DFT results

- gas-phase formation of SiHCl2OCH3 and HCl from SiHCl3 and CH3OH by protonolysis: transition-state theory with Eckart tunneling on r2SCAN-D4//ωB97X-D3(BJ) (remark: the same calculation in ωB97M-V missed its lab check on rates) common logarithm of the high-pressure limiting rate coefficient in cm³ molecule⁻¹ s⁻¹ at 100 °C -20.5, common logarithm of the high-pressure limiting rate coefficient in cm³ molecule⁻¹ s⁻¹ at 200 °C -19.2, common logarithm of the high-pressure limiting rate coefficient in cm³ molecule⁻¹ s⁻¹ at 300 °C -18.3, common logarithm of the high-pressure limiting rate coefficient in cm³ molecule⁻¹ s⁻¹ at 400 °C -17.7
- the gas-phase reaction HfCpCl3 + Si(OH)(NH2)3 → Hf(OSi(NH2)3)Cl3 + CpH, second reactant: a molecular model of a silanol on nitride; surface modeled: silicon nitride: transition-state theory with Eckart tunneling on ωB97M-V//ωB97X-D3(BJ) (remark: not checked against measurements; another of the model's groups binds in the highest saddle, which may lie too low) common logarithm of the high-pressure limiting rate coefficient in cm³ molecule⁻¹ s⁻¹ at 100 °C -19.7, common logarithm of the high-pressure limiting rate coefficient in cm³ molecule⁻¹ s⁻¹ at 200 °C -19.3, common logarithm of the high-pressure limiting rate coefficient in cm³ molecule⁻¹ s⁻¹ at 300 °C -19.0, common logarithm of the high-pressure limiting rate coefficient in cm³ molecule⁻¹ s⁻¹ at 400 °C -18.7
- the gas-phase protolysis Ga(CH3)3 + HCOOH → Ga(HCOO)(CH3)2 + CH4: transition-state theory with Eckart tunneling on PBE0-D3(BJ)//ωB97X-D3(BJ) (remark: the same calculation in ωB97M-V missed its lab check on rates; overstated, as the saddle lies below the reactants) common logarithm of the high-pressure limiting rate coefficient in cm³ molecule⁻¹ s⁻¹ at 100 °C -10.6, common logarithm of the high-pressure limiting rate coefficient in cm³ molecule⁻¹ s⁻¹ at 200 °C -11.4, common logarithm of the high-pressure limiting rate coefficient in cm³ molecule⁻¹ s⁻¹ at 300 °C -11.9, common logarithm of the high-pressure limiting rate coefficient in cm³ molecule⁻¹ s⁻¹ at 400 °C -12.2
- gas-phase reaction HfCpCl3 + cyclo[OSiH2OSiH2OSiH2] → Hf(OSiH2OSiH2OSiH2Cl)CpCl2, second reactant: a molecular model of a siloxane ring of three Si; surface modeled: silica: transition-state theory with Eckart tunneling on ωB97M-V//ωB97X-D3(BJ) (remark: not checked against measurements) common logarithm of the high-pressure limiting rate coefficient in cm³ molecule⁻¹ s⁻¹ at 100 °C -23.8, common logarithm of the high-pressure limiting rate coefficient in cm³ molecule⁻¹ s⁻¹ at 200 °C -22.2, common logarithm of the high-pressure limiting rate coefficient in cm³ molecule⁻¹ s⁻¹ at 300 °C -21.1, common logarithm of the high-pressure limiting rate coefficient in cm³ molecule⁻¹ s⁻¹ at 400 °C -20.4